zinc blende BN, C_{N}-C_{N} pair, charge +1, spin 1/2, about C2v symmetry, nucleus: B with 4 N at 1.54 to 1.56 Å, 3.83 Å from the atom with the most spin, mean of 2 alike by r²SCAN on HSE06 geometries -> CQ(¹¹B) 0.10 MHz, Voronoi spin population of the atom 0.010 electrons